According to HISS, H_i near the SiO₂/Si-strained Si₀.₇₅Ge₀.₂₅(001) interface (distance to interface 2 = 0.9 Å, in a-SiO₂, CN(O) = 1 at q = +1, CN(Si) = 1 at q = -1) (remark: one site in one model; shallow levels aren't counted; its rebonding leaves an atom further out short of a bond; a lower state of another sort isn't counted) has a thermodynamically stable charge state for E_F at the Si₀.₇₅Ge₀.₂₅ valence band maximum of 1 e and a stable charge state at the CBM of Si₀.₇₅Ge₀.₂₅ of -1 e.